Calculated properties

Formula  Symmetry  Theory  Result
SmRhSn  P-62m  r2SCAN  B0 112 GPa
Rb2GeTe3O12  R-3m  r2SCAN  computed electronic band gap 1.5 eV